DFT results

formula; space group; theory; remark; highest Γ-point phonon frequency [cm-1]
CsO₃V; Pbcm; DFT (r2SCAN); without LO-TO splitting; 986